First-principles data

When *NH3 → *NH2 + *H on CO*-precovered Rh(111), 9.9 CO* nm⁻² (supercell area of 1.01 nm²) is calculated with r²SCAN+rVV10//rev-vdW-DF2 (remark: the same calculation in rev-vdW-DF2 missed its lab check on clean surfaces' barriers; the slab's lower magnetic state isn't used), the transition-state energy relative to the adsorbed reactant is 2.09 eV, the reverse barrier referenced to the products adsorbed separately is 1.06 eV, the E_TS relative to the gas-phase reactant is 0.32 eV and the ΔE_TS relative to the clean surface (gas-phase reference for both) is 0.20 eV.